Zr4NbZn5 [P4/mmm, no. 123] | DFT (r2SCAN) | net spin moment 0.00 μ_B/atom
Ac4NiGa3O12 [I4/mmm, no. 139] | r²SCAN+U | nickel 3d occupation number per atom 8.0 | VBM-referenced center of mass of the occupied Ni 3d partial DOS -3.59 eV | gallium 4s occupation number per atom 0.4 | VBM-referenced center of mass of the occupied Ga 4s partial DOS -6.62 eV | gallium 4p occupation number per atom 0.7 | VBM-referenced center of mass of the occupied Ga 4p partial DOS -4.45 eV
Ca7La4Ge6 [C2/m, no. 12] | DFT (r2SCAN) | net spin moment 0.00 μ_B/atom
MgCoSn2V3(PO4)6 [P1, no. 1] | hybrid DFT (HSE06) | calculated minimum direct energy gap 1.74 eV | calculated band-gap energy (incl. SOC) 1.74 eV
TlAg2MoBr8 [P-1, no. 2] | r²SCAN+U+rVV10 | nearest-neighbour bond length d(Mo–Br) 2.62 Å | nearest-neighbour bond length d(Tl–Br) 2.68 Å | nearest-neighbour bond length d(Ag–Br) 2.83 Å
Li4Si2H [Cmmm, no. 65] | DFT (r2SCAN) | elastic constant C11 149 GPa | elastic constant C12 23.1 GPa | elastic constant C13 5.6 GPa | elastic constant C22 84.6 GPa | elastic constant C23 7.0 GPa | elastic constant C33 94.3 GPa
Hf3In [Pm-3m] | DFT (r2SCAN) | average volume per atom 21.5 Å³ per atom
WNiPt6 [I4/mmm, no. 139] | DFT (r2SCAN) | main component V_zz of the EFG tensor at W -10.4 ×10²¹ V/m² | asymmetry parameter of the electric field gradient at W 0.00 | main component V_zz of the EFG tensor at Ni -5.43 ×10²¹ V/m² | asymmetry parameter of the electric field gradient at Ni 0.00 | modulus of the nickel nuclear quadrupole coupling e²Qq/h 21.3 MHz | highest Ni NQR frequency 10.6 MHz
Mg4Ni3In8 [P-4m2, no. 115] | DFT (r2SCAN) | N(E_F) 0.45 per eV per atom
Mg2Sn2As3P [C2, no. 5] | r²SCAN+rVV10 | VBM-referenced center of mass of the occupied As 4p partial DOS -2.03 eV | phosphorus 3p occupation number per atom 4.2 | VBM-referenced center of mass of the occupied P 3p partial DOS -2.26 eV
K2Cr3O10 [P21/c] | DFT (r2SCAN) | energy separation between the two highest valence bands 0.00 eV
CeCoSb2 [P4/nmm, no. 129] | DFT (r2SCAN) | local magnetic moment on Ce -0.87 Bohr magnetons | local magnetic moment on Co 1.38 Bohr magnetons